compound; symmetry; case; functional; result; lab value
orthorhombic Na₄Cl₃Br; Pmmm, no. 47; -; DFT (LDA); "crystallographic density Dx 2.845 g/cc; ⟨dNN⟩ 2.827 Å; lattice parameter a 3.447 Å; lattice constant b 5.162 Å; length of lattice vector c 9.125 Å; average distance from the Na site to its first coordination shell 3.108 Å"; -
L12 TiPt₃; Pm-3m, no. 221; +1% biaxial strain in the (110) plane; DFT-PBEsol; "crystallographic density Dx 17.52 g/cc; ⟨dNN⟩ 2.737 Å; smallest first-neighbour distance of titanium 2.737 Å; largest Ti–ligand distance in the first coordination shell 2.784 Å; out-of-plane strain normal to (110) -0.713 %"; -
rhombohedral PbSnBr₆; R3, no. 146; -; PBE+D3(BJ); "crystallographic density Dx 4.907 g/cc; ⟨dNN⟩ 2.698 Å; lattice parameter a 7.208 Å; length of lattice vector c 18.17 Å; average distance from the Br site to its 2 nearest neighbors 2.848 Å"; -
monoclinic CuScI₃Br; Cm, no. 8; -; PBE+D3(BJ); "crystallographic density Dx 5.110 g/cc; ⟨dNN⟩ 2.695 Å; lattice parameter a 13.49 Å; lattice constant b 3.958 Å; length of lattice vector c 7.017 Å; β (conventional cell) 99.17 degrees"; -
Li3SrAlTe4; P-43m; -; DFT-PBE; "crystallographic density Dx 3.738 g/cc; ⟨dNN⟩ 2.791 Å; lattice parameter a 6.595 Å; average distance from the Al site to its 4 nearest neighbors 2.656 Å"; -
tetragonal hafnium oxide (HfO₂); I4/m, no. 87; -; DFT-PBEsol; "crystallographic density Dx 8.301 g/cc; ⟨dNN⟩ 1.977 Å; lattice parameter a 9.207 Å; length of lattice vector c 3.974 Å; average distance from the Hf site to its 5 nearest neighbors 2.050 Å"; HfO2 (phase not stated): density = 10.108 g/cm³ (X-ray diffraction)
hexagonal TiSiC₂; P-6m2, no. 187; -; r2SCAN+rVV10; "crystallographic density Dx 3.619 g/cc; ⟨dNN⟩ 1.908 Å; lattice parameter a 3.305 Å; length of lattice vector c 4.848 Å; average distance from the Ti site to its 3 nearest neighbors 1.908 Å"; -
cubic Ca₃AsP; Pm-3m, no. 221; -; DFT-PBEsol; "crystallographic density Dx 2.456 g/cc; ⟨dNN⟩ 2.895 Å; lattice parameter a 5.347 Å; average distance from the P site to its 12 nearest neighbors 3.781 Å"; -
SnBiSbS4; R3m; -; rev-vdW-DF2; "crystallographic density Dx 5.430 g/cc; ⟨dNN⟩ 2.740 Å; lattice parameter a 3.983 Å; length of lattice vector c 38.58 Å; average distance from the S site to its first coordination shell 2.799 Å"; -
orthorhombic lead metastannate (PbSnO₃); Pnma, no. 62; -; DFT-PBEsol; "crystallographic density Dx 9.195 g/cc; ⟨dNN⟩ 2.164 Å; lattice parameter a 5.762 Å; lattice constant b 8.133 Å; length of lattice vector c 5.764 Å; average distance from the Sn site to its 6 nearest neighbors 2.075 Å"; PbSnO3 (phase not stated): density = 8.1 g/cm³
orthorhombic Ru₅CoSi₂Ge; Amm2, no. 38; -; DFT-PBEsol; "crystallographic density Dx 9.811 g/cc; ⟨dNN⟩ 2.332 Å; lattice parameter a 3.818 Å; lattice constant b 10.50 Å; length of lattice vector c 5.854 Å; average distance from the Ru site to its first coordination shell 2.656 Å"; -
rhombohedral Ti₄AlCN₄; R3m, no. 160; -; DFT-PBE; "crystallographic density Dx 4.971 g/cc; ⟨dNN⟩ 2.111 Å; lattice parameter a 3.003 Å; length of lattice vector c 36.76 Å; average distance from the Al site to its 6 nearest neighbors 2.111 Å"; -